Relaxed structures from a DFT study of interstitial Al at the perfect screw dislocation in Si (Fd-3m)

They can include metastable forms and reference structures, such as a clean host or a free molecule. Learned potentials proposed many of the starting structures, and made any amorphous part.

The defect in the dipole's cell (AlSi576, charge -1), relaxed in r2SCAN:
577
Lattice="20.3435 -18.8596 1.9249 19.8426 18.8596 -1.9245 0 0 15.3992" pbc="T T T"
Si 28.89 9.817 -0.954
Si 13.289 8.958 -0.702
Si 26.65 9.095 -0.723
Si 13.283 6.604 -0.632
Si 15.508 9.767 -0.555
Si 24.411 13.014 -0.577
Si 17.764 5.874 -0.463
Si 24.431 5.934 -0.522
Si 19.981 6.683 -0.451
Si 19.973 9.039 -0.494
Si 22.194 9.847 -0.535
Si 15.508 12.125 -0.525
Si 22.189 12.205 -0.484
Si 17.726 12.93 -0.444
Si 17.791 3.52 -0.322
Si 17.721 15.285 -0.302
Si 19.926 16.104 -0.284
Si 15.735 0.359 -0.034
Si 22.244 0.416 -0.031
Si 39.087 0.389 0.005
Si 19.861 18.455 -0.041
Si 5.597 0.441 0.078
Si 24.646 -3.509 0.383
Si 13.503 -2.814 0.355
Si 28.76 0.549 0.355
Si 5.487 2.785 0.355
Si 34.535 3.476 0.394
Si 26.873 -2.712 0.512
Si 32.318 2.657 0.528
Si 11.319 -3.703 0.641
Si 7.719 3.507 0.604
Si 11.308 -6.022 0.717
Si 7.713 5.88 0.699
Si 29.158 -6.681 0.829
Si 30.014 6.672 0.847
Si 30.021 9.03 0.921
Si 9.056 -6.684 1.043
Si 9.928 6.646 1.045
Si 9.93 9.008 0.964
Si 31.393 -5.962 1.171
Si 27.756 3.685 1.237
Si 27.761 6.007 1.172
Si 12.172 9.734 1.188
Si 25.537 9.872 1.242
Si 31.399 -3.611 1.251
Si 12.205 2.675 1.347
Si 14.414 5.834 1.339
Si 25.541 12.23 1.303
Si 6.764 -2.664 1.378
Si 16.634 6.641 1.438
Si 23.316 6.716 1.409
Si 16.628 8.998 1.388
Si 23.315 9.072 1.375
Si 18.849 9.804 1.433
Si 14.39 12.897 1.394
Si 4.544 -3.484 1.499
Si 33.612 -2.818 1.535
Si 25.569 2.793 1.533
Si 14.428 3.479 1.488
Si 21.098 5.908 1.485
Si 18.84 12.159 1.477
Si 21.058 12.968 1.467
Si 10.286 -0.55 1.601
Si 18.91 2.735 1.639
Si 21.12 3.552 1.618
Si 21.036 15.322 1.612
Si 33.593 -0.466 1.843
Si 23.334 -0.382 1.928
Si 2.204 0.416 1.908
Si 12.406 0.352 1.88
Si 18.966 0.385 1.914
Si 25.503 0.432 1.868
Si 35.783 0.357 1.921
Si 16.767 -0.435 1.958
Si 6.675 -0.34 2.027
Si 19.168 -16.12 2.178
Si 21.376 -15.304 2.2
Si 21.279 -3.541 2.202
Si 16.826 -2.788 2.181
Si 23.491 -2.726 2.245
Si 21.353 -12.949 2.33
Si 19.091 -6.702 2.334
Si 21.31 -5.895 2.342
Si 14.616 -3.592 2.286
Si 35.675 2.703 2.263
Si 4.363 3.574 2.283
Si 16.887 -12.218 2.373
Si 23.571 -12.148 2.404
Si 16.879 -9.861 2.422
Si 23.57 -9.79 2.435
Si 19.101 -9.057 2.377
Si 14.632 -5.947 2.417
Si 14.665 -13.022 2.466
Si 25.795 -6.63 2.503
Si 10.156 -2.773 2.51
Si 12.414 -9.092 2.622
Si 25.79 -8.985 2.57
Si 12.417 -6.743 2.629
Si 28.046 -3.499 2.554
Si 31.161 3.493 2.559
Si 28.034 -5.868 2.688
Si 8.813 2.865 2.652
Si 31.154 5.856 2.698
Si 28.786 0.579 2.822
Si 8.71 0.559 2.93
Si 28.893 9.833 2.899
Si 7.935 -5.863 3.035
Si 11.06 5.843 3.04
Si 32.525 -6.783 3.102
Si 30.284 -2.832 3.14
Si 28.911 2.886 3.085
Si 26.651 6.741 3.144
Si 26.657 9.092 3.138
Si 7.948 -3.495 3.154
Si 11.062 3.478 3.18
Si 13.291 6.614 3.225
Si 13.289 8.969 3.158
Si 24.436 5.938 3.327
Si 15.508 9.772 3.299
Si 22.191 9.841 3.316
Si 15.502 12.129 3.334
Si 24.408 13.004 3.269
Si 17.756 5.867 3.389
Si 19.975 6.677 3.401
Si 19.971 9.033 3.358
Si 22.188 12.197 3.366
Si 17.72 12.936 3.41
Si 34.721 -3.607 3.457
Si 3.399 -2.718 3.486
Si 15.564 2.694 3.474
Si 17.78 3.511 3.528
Si 24.451 3.582 3.451
Si 17.694 15.292 3.55
Si 36.933 -2.794 3.558
Si 22.241 2.77 3.56
Si 19.905 16.105 3.57
Si 26.767 -0.334 3.746
Si 3.241 -0.378 3.826
Si 36.909 -0.44 3.806
Si 15.602 0.353 3.834
Si 22.279 0.42 3.831
Si 32.565 0.36 3.825
Si 39.104 0.381 3.848
Si 19.833 18.454 3.848
Si 30.463 -0.602 3.931
Si 13.378 -0.461 3.932
Si 20.093 -0.404 3.857
Si 5.407 0.435 3.901
Si 22.498 -16.094 4.1
Si 18.044 -15.343 4.138
Si 17.946 -3.573 4.119
Si 20.153 -2.757 4.093
Si 24.64 -3.487 4.227
Si 13.491 -2.805 4.207
Si 5.473 2.793 4.209
Si 34.535 3.486 4.247
Si 18.015 -12.987 4.276
Si 24.69 -12.932 4.332
Si 20.233 -12.179 4.265
Si 20.226 -9.822 4.305
Si 22.448 -9.017 4.345
Si 15.757 -6.728 4.33
Si 22.442 -6.658 4.292
Si 17.974 -5.927 4.253
Si 26.863 -2.67 4.339
Si 13.543 -12.24 4.435
Si 15.76 -9.084 4.363
Si 24.665 -5.851 4.384
Si 32.317 2.678 4.377
Si 26.913 -12.152 4.502
Si 13.541 -9.887 4.5
Si 26.913 -9.798 4.512
Si 11.26 -3.526 4.457
Si 7.658 3.683 4.492
Si 11.268 -5.901 4.553
Si 7.67 6.001 4.565
Si 29.148 -6.69 4.681
Si 30.019 6.663 4.687
Si 29.143 -9.048 4.757
Si 9.929 9.021 4.816
Si 30.021 9.023 4.764
Si 9.052 -6.665 4.901
Si 9.923 6.664 4.89
Si 31.405 -6.04 4.997
Si 27.789 5.931 5.019
Si 12.168 9.75 5.049
Si 31.402 -3.721 5.051
Si 27.792 3.577 5.089
Si 25.532 9.874 5.091
Si 6.776 -2.695 5.201
Si 12.214 2.645 5.226
Si 14.411 5.825 5.195
Si 16.628 8.995 5.239
Si 23.314 9.067 5.226
Si 25.532 12.227 5.156
Si 4.554 -3.5 5.343
Si 14.435 3.464 5.347
Si 21.098 5.906 5.333
Si 16.633 6.637 5.291
Si 23.316 6.71 5.259
Si 18.85 9.804 5.282
Si 18.845 12.161 5.324
Si 14.377 12.909 5.25
Si 21.064 12.971 5.315
Si 33.588 -2.828 5.376
Si 25.578 2.799 5.375
Si 8.692 0.531 5.452
Si 18.91 2.734 5.485
Si 21.121 3.551 5.465
Si 21.041 15.328 5.454
Si 33.661 -0.468 5.697
Si 6.573 -0.372 5.733
Si 18.974 0.383 5.737
Si 25.659 0.454 5.668
Si 16.783 -0.437 5.759
Si 23.441 -0.367 5.76
Si 35.827 0.349 5.775
Si 2.196 0.413 5.814
Si 12.3 0.321 5.877
Si 19.169 -16.128 6.028
Si 21.379 -15.315 6.048
Si 21.277 -3.532 6.047
Si 16.828 -2.787 6.024
Si 14.618 -3.595 6.133
Si 23.485 -2.714 6.086
Si 35.672 2.691 6.11
Si 4.357 3.572 6.139
Si 21.356 -12.96 6.18
Si 16.888 -12.213 6.224
Si 19.102 -9.052 6.23
Si 19.096 -6.696 6.187
Si 21.314 -5.888 6.194
Si 14.668 -13.016 6.323
Si 23.574 -12.156 6.255
Si 16.881 -9.856 6.274
Si 23.567 -9.8 6.285
Si 25.787 -6.656 6.347
Si 14.634 -5.949 6.259
Si 30.394 -0.627 6.337
Si 12.41 -9.087 6.443
Si 25.794 -9.018 6.414
Si 12.411 -6.731 6.431
Si 27.997 -3.507 6.373
Si 8.823 2.754 6.359
Si 31.147 3.494 6.414
Si 28.01 -5.873 6.535
Si 10.166 -2.884 6.504
Si 31.143 5.859 6.549
Si 28.892 9.815 6.746
Si 10.267 -0.579 6.782
Si 7.919 -5.863 6.895
Si 30.239 -2.892 6.874
Si 11.043 5.846 6.883
Si 32.51 -6.765 6.976
Si 7.919 -3.498 7.034
Si 28.918 2.831 6.992
Si 11.031 3.478 7.003
Si 26.653 6.728 6.968
Si 13.284 8.965 7.007
Si 26.656 9.076 6.973
Si 13.281 6.609 7.072
Si 15.505 9.772 7.146
Si 24.413 13.011 7.126
Si 17.766 5.873 7.24
Si 24.439 5.928 7.173
Si 19.975 9.038 7.208
Si 22.196 9.844 7.167
Si 15.502 12.13 7.178
Si 22.191 12.202 7.217
Si 34.691 -3.594 7.316
Si 3.415 -2.718 7.327
Si 15.584 2.7 7.332
Si 24.455 3.573 7.302
Si 19.983 6.681 7.251
Si 17.721 12.933 7.255
Si 36.906 -2.789 7.416
Si 22.243 2.766 7.405
Si 17.794 3.519 7.38
Si 17.698 15.289 7.387
Si 19.91 16.104 7.409
Si 32.325 0.288 7.533
Si 28.831 0.546 7.504
Si 13.571 -0.456 7.747
Si 3.374 -0.375 7.684
Si 20.091 -0.403 7.693
Si 26.681 -0.372 7.688
Si 36.842 -0.441 7.705
Si 15.736 0.359 7.671
Si 22.3 0.415 7.653
Si 39.04 0.379 7.721
Si 19.845 18.456 7.659
Si 5.599 0.442 7.782
Si 20.161 -2.755 7.947
Si 22.489 -16.094 7.963
Si 18.039 -15.345 7.986
Si 17.949 -3.566 7.971
Si 18.012 -12.991 8.124
Si 20.23 -12.183 8.112
Si 22.439 -6.667 8.143
Si 17.97 -5.922 8.103
Si 24.609 -3.507 8.056
Si 13.506 -2.814 8.058
Si 5.488 2.786 8.057
Si 34.503 3.451 8.087
Si 24.69 -12.933 8.192
Si 20.224 -9.828 8.153
Si 15.756 -9.082 8.214
Si 22.444 -9.023 8.194
Si 15.751 -6.725 8.181
Si 24.659 -5.865 8.231
Si 26.814 -2.7 8.179
Si 32.279 2.618 8.204
Si 13.531 -12.227 8.285
Si 13.528 -9.864 8.347
Si 11.321 -3.703 8.343
Si 7.72 3.51 8.305
Si 26.904 -12.132 8.401
Si 26.908 -9.783 8.391
Si 11.308 -6.022 8.418
Si 7.713 5.885 8.399
Si 29.137 -6.675 8.533
Si 30.017 6.661 8.546
Si 29.14 -9.036 8.609
Si 30.022 9.022 8.621
Si 9.056 -6.686 8.744
Si 9.927 6.656 8.745
Si 9.928 9.02 8.662
Si 31.372 -5.944 8.839
Si 31.31 -3.604 8.91
Si 27.76 3.643 8.932
Si 27.771 5.974 8.869
Si 12.162 9.77 8.886
Si 25.545 9.856 8.941
Si 12.206 2.676 9.047
Si 14.413 5.839 9.041
Si 25.545 12.218 9.002
Si 6.766 -2.665 9.078
Si 16.634 6.643 9.138
Si 23.325 6.707 9.109
Si 16.628 9 9.087
Si 23.319 9.065 9.075
Si 18.848 9.805 9.131
Si 14.379 12.916 9.089
Si 4.547 -3.486 9.2
Si 33.529 -2.834 9.237
Si 25.571 2.79 9.233
Si 14.428 3.482 9.189
Si 21.105 5.902 9.183
Si 18.84 12.16 9.173
Si 21.058 12.967 9.164
Si 10.287 -0.551 9.302
Si 18.919 2.732 9.338
Si 21.13 3.546 9.317
Si 21.031 15.321 9.303
Si 29.374 -0.64 9.44
Si 33.361 -0.487 9.538
Si 23.392 -0.376 9.622
Si 35.622 0.334 9.626
Si 2.194 0.417 9.607
Si 12.406 0.352 9.581
Si 18.987 0.382 9.606
Si 25.578 0.441 9.575
Si 16.782 -0.436 9.654
Si 6.681 -0.34 9.726
Si 19.152 -16.128 9.883
Si 21.365 -15.31 9.902
Si 21.29 -3.536 9.906
Si 16.834 -2.789 9.883
Si 23.505 -2.724 9.949
Si 21.347 -12.955 10.031
Si 19.094 -6.703 10.035
Si 21.313 -5.893 10.044
Si 14.621 -3.593 9.988
Si 35.635 2.685 9.964
Si 4.363 3.578 9.982
Si 16.874 -12.23 10.072
Si 23.565 -12.15 10.105
Si 16.875 -9.869 10.122
Si 23.568 -9.792 10.135
Si 19.097 -9.061 10.078
Si 14.633 -5.948 10.117
Si 27.996 -3.445 10.15
Si 14.649 -13.039 10.163
Si 25.798 -6.624 10.202
Si 10.156 -2.775 10.21
Si 12.414 -9.095 10.321
Si 25.786 -8.979 10.269
Si 12.418 -6.746 10.329
Si 31.153 3.464 10.268
Si 28.022 -5.821 10.384
Si 8.816 2.867 10.351
Si 31.147 5.833 10.399
Si 8.713 0.562 10.63
Si 28.894 9.823 10.601
Si 7.936 -5.867 10.736
Si 11.061 5.849 10.737
Si 32.505 -6.737 10.796
Al 30.243 -2.557 10.846
Si 28.892 2.921 10.827
Si 26.662 9.071 10.839
Si 7.948 -3.498 10.854
Si 11.063 3.483 10.879
Si 13.287 6.63 10.923
Si 26.663 6.713 10.851
Si 13.282 8.989 10.853
Si 24.441 5.928 11.03
Si 15.506 9.78 10.994
Si 22.193 9.838 11.013
Si 15.501 12.137 11.024
Si 24.409 13.002 10.964
Si 34.703 -3.587 11.149
Si 17.758 5.866 11.085
Si 19.978 6.675 11.097
Si 19.972 9.032 11.054
Si 22.188 12.196 11.063
Si 17.72 12.939 11.104
Si 3.397 -2.717 11.18
Si 28.692 0.665 11.205
Si 15.567 2.693 11.171
Si 17.782 3.51 11.224
Si 24.459 3.572 11.16
Si 17.7 15.295 11.235
Si 36.918 -2.789 11.251
Si 22.247 2.764 11.263
Si 19.91 16.107 11.261
Si 3.245 -0.377 11.517
Si 36.85 -0.435 11.484
Si 15.606 0.352 11.527
Si 22.302 0.413 11.525
Si 39.065 0.381 11.533
Si 19.837 18.458 11.521
Si 13.381 -0.462 11.628
Si 20.109 -0.405 11.552
Si 26.649 -0.365 11.567
Si 5.41 0.437 11.595
Si 32.425 0.363 11.635
Si 22.496 -16.092 11.799
Si 18.015 -15.358 11.837
Si 17.954 -3.574 11.822
Si 20.165 -2.758 11.799
Si 24.655 -3.49 11.94
Si 13.491 -2.807 11.906
Si 5.476 2.796 11.906
Si 18.001 -12.998 11.975
Si 24.693 -12.927 12.031
Si 20.222 -12.187 11.964
Si 20.221 -9.828 12.005
Si 22.444 -9.021 12.045
Si 15.757 -6.731 12.029
Si 22.443 -6.661 11.994
Si 17.975 -5.928 11.952
Si 26.891 -2.697 12.033
Si 34.522 3.493 11.952
Si 13.534 -12.25 12.136
Si 15.756 -9.089 12.062
Si 24.666 -5.852 12.086
Si 32.307 2.687 12.107
Si 26.916 -12.141 12.201
Si 13.538 -9.896 12.2
Si 26.922 -9.783 12.21
Si 11.26 -3.529 12.156
Si 7.661 3.687 12.19
Si 11.267 -5.904 12.253
Si 30.345 -0.431 12.316
Si 7.674 6.006 12.262
Si 29.165 -6.652 12.367
Si 30.015 6.647 12.396
Si 29.152 -9.017 12.452
Si 9.935 9.031 12.507
Si 30.02 9.011 12.466
Si 9.052 -6.672 12.601
Si 9.926 6.672 12.587
Si 31.412 -5.956 12.697
Si 31.476 -3.617 12.775
Si 27.782 5.927 12.758
Si 12.168 9.773 12.751
Si 25.532 9.872 12.785
Si 6.773 -2.696 12.897
Si 12.215 2.646 12.923
Si 27.791 3.57 12.854
Si 14.411 5.826 12.887
Si 16.628 8.997 12.933
Si 23.313 9.067 12.924
Si 25.531 12.226 12.852
Si 14.389 12.913 12.947
Si 4.552 -3.501 13.037
Si 14.435 3.465 13.041
Si 21.098 5.905 13.031
Si 16.633 6.638 12.986
Si 23.316 6.71 12.958
Si 18.85 9.805 12.978
Si 18.845 12.162 13.019
Si 21.064 12.972 13.011
Si 33.646 -2.8 13.115
Si 8.692 0.532 13.15
Si 25.572 2.784 13.096
Si 21.042 15.329 13.149
Si 18.908 2.734 13.183
Si 21.119 3.549 13.163
Si 6.573 -0.371 13.43
Si 33.667 -0.441 13.424
Si 18.973 0.382 13.427
Si 16.782 -0.439 13.453
Si 23.389 -0.377 13.502
Si 2.199 0.416 13.499
Si 25.581 0.439 13.457
Si 35.832 0.366 13.481
Si 12.3 0.321 13.573
Si 19.16 -16.128 13.722
Si 21.373 -15.316 13.744
Si 16.826 -2.789 13.722
Si 14.616 -3.598 13.831
Si 21.288 -3.536 13.759
Si 23.501 -2.723 13.806
Si 35.68 2.707 13.808
Si 4.359 3.574 13.836
Si 21.354 -12.96 13.877
Si 16.884 -12.212 13.925
Si 19.101 -9.053 13.93
Si 19.094 -6.698 13.888
Si 21.313 -5.891 13.895
Si 14.665 -13.013 14.026
Si 23.574 -12.155 13.953
Si 16.88 -9.856 13.973
Si 23.571 -9.798 13.983
Si 25.799 -6.651 14.048
Si 14.632 -5.952 13.958
Si 12.407 -9.093 14.144
Si 25.799 -9.014 14.114
Si 12.409 -6.735 14.13
Si 28.042 -3.509 14.087
Si 8.823 2.755 14.057
Si 31.127 3.469 14.142
Si 28.029 -5.871 14.235
Si 10.164 -2.884 14.202
Si 31.135 5.841 14.261
Si 10.267 -0.579 14.478
Si 7.918 -5.863 14.592
Si 11.044 5.845 14.578
Si 32.511 -6.735 14.667
Si 7.916 -3.498 14.731
Si 30.302 -2.931 14.658
Si 30.442 -0.615 14.674
Si 11.031 3.477 14.7
Si 26.639 6.754 14.677
Si 28.913 2.749 14.765
Si 34.756 -3.592 15.018
Si 3.415 -2.717 15.023
Si 15.582 2.699 15.028
Si 24.444 3.578 15.008
Si 36.955 -2.786 15.121
Si 22.232 2.768 15.11
Si 13.57 -0.455 15.444
Si 3.372 -0.375 15.376
Si 20.052 -0.406 15.4
Si 26.657 -0.384 15.434
Si 36.908 -0.435 15.377
Si 32.48 0.326 15.364
Si 20.151 -2.758 15.646
Si 22.491 -16.091 15.657
Si 18.045 -15.337 15.685
Si 17.941 -3.569 15.67
Si 18.018 -12.984 15.822
Si 20.235 -12.179 15.81
Si 22.442 -6.665 15.842
Si 17.965 -5.925 15.802
Si 24.693 -12.931 15.89
Si 20.227 -9.824 15.852
Si 15.752 -9.085 15.913
Si 22.448 -9.021 15.892
Si 15.746 -6.729 15.881
Si 24.665 -5.866 15.931
Si 13.525 -12.234 15.99
Si 13.524 -9.87 16.048
Si 26.908 -12.131 16.099
Si 26.914 -9.781 16.089
Si 29.151 -9.041 16.309
